Simulation summary

MnNiAl in P4/nmm was studied in LDA, where its enthalpy of formation equals -0.39 eV per atom.
Within PBEsol, KCuSe in Cmcm is found to have an enthalpy of formation of -0.59 eV per atom.
Within r2SCAN, Sr2Zn2In2GaPb3 in C2, no. 5 is found to have a density of electronic states g(E) within roughly 0.2 eV on either side of the Fermi level of 0.299 states/eV per atom.
Within rev-vdW-DF2, Hf3S2Se2Te2 in C2/m, no. 12 is found to have a density of electronic states g(E) within roughly 0.4 eV on either side of the Fermi level of 0.182 states/eV per atom.
Al4NP2Sb in P-4m2, no. 115 was studied in HSE06, where its enthalpy of formation equals -0.51 eV per atom.
BeCd2HgSe4 in Pmm2, no. 25 was studied in PBEsol+U, where its atomic volume equals 25.1 Å³ per atom.
HfTaNi4Si4 in Cmmm, no. 65 (under 5 GPa pressure) was studied in PBEsol, where its atomic volume equals 12.6 Å³ per atom.
Within PET-OMat-S (machine-learned potential), RuPd2NiGe2 in P-4m2, no. 115 (uniaxial strain ε = +1% along [001]) is found to have an atomic volume of 14.7 Å³ per atom.